Ta3NbN4 in Imm2, +1% biaxial strain in the (010) plane, other dimensions held | PET-OMat-S (machine-learned potential) | energy relative to the unstrained structure: 5.632 meV atom⁻¹ | direction-averaged in-plane stress σ_ip (positive for tension): 7.934 GPa
Ta2Si in I4/mcm, +0.8% uniaxial strain along [100] | r2SCAN meta-GGA | average volume per atom: 16.1 Å³/atom
CoMn15 in Cmmm, #65 | DFT (PBEsol) (remark: doubtful) | density ρ: 8.700 g/cm3 | mean nearest-neighbor separation: 2.443 Å | a-axis length: 6.869 Å | cell length b: 7.010 Å | lattice parameter c: 6.999 Å | ⟨d⟩ from the Mn site to its 8 NNs: 2.453 Å
B19 AuTi martensite, under 10 GPa | DFT (PBEsol) | longest Ti bond length in the first coordination shell: 2.865 Å | volume change: -5.641 %
Sr2CN2Cl2 in P-3m1, #164 | HSE06 hybrid DFT | theoretical lowest direct bandgap: 4.760 eV | hole effective mass (harmonic mean over directions): 3.457 m_e
PbF4 (lead tetrafluoride) in I-43m, #217 | HSE06+D3 (remark: doubtful: two programs disagree under rev-vdW-DF2) | mean nearest-neighbor separation: 2.007 Å | a-axis length: 5.251 Å | ⟨d⟩ from the Pb site to its 4 NNs: 2.007 Å
NiIr3La2P4 in P-4m2, #115, shear strain of +2.4% between the [110] and [001] directions | PBEsol+DMFT | maximum long-time d-shell magnetic moment in the paramagnetic phase: 0.101 μ_B | maximum short-time (τ = 0) d-shell moment: 0.994 μ_B
Ge4Si5C3 in Cm, #8 | DFT (PBEsol) | average volume per atom: 18.6 Å³/atom
U2SbN2 in P-3m1 | HSE06 hybrid DFT | magnetization M: 0.64 μB per atom
Sn2LaKO6 in P4/mmm, #123 | vdW-DF-cx (remark: without LO-TO splitting) | top zone-centre optical mode: 726 cm-1
PTeF3 in Pmn21, at 8 GPa | HSE06+D3 | electron effective mass: 0.75 m_e
FeZr2Si3 in P63/mmc, #194 | r2SCAN meta-GGA | single-crystal elastic constant C33: 371.8 GPa | single-crystal elastic constant C44: 117.0 GPa | Poisson's ratio (Hill): 0.244 | longitudinal acoustic velocity (polycrystalline average): 7.231 km/s | v_t (polycrystal): 4.208 km/s | Θ_D (elastic): 570.0 K